Computed values

Within HISS, a Si dangling bond (backed by three O) with added SH near the interface of nitrided SiO2 on Si(001) (5.9 Å into the amorphous SiO2 from interface 1) (remark: one site in one model; shallow levels aren't counted; a lower structure may be missing) is found to have a stable charge state throughout the Si band gap of 0.00 e.

Within TASK, a regular Si atom (as a self-trapping site) near the interface of HfO2/SiO2 on Si(001) (model 2) (2.3 Å into the amorphous SiO2 from interface 3, the second interface of SiO2 with HfO2, at a site bonded to 4 O) (remark: one site in one model; shallow levels aren't counted) is found to have a stable charge state throughout the Si band gap of 0.00 e.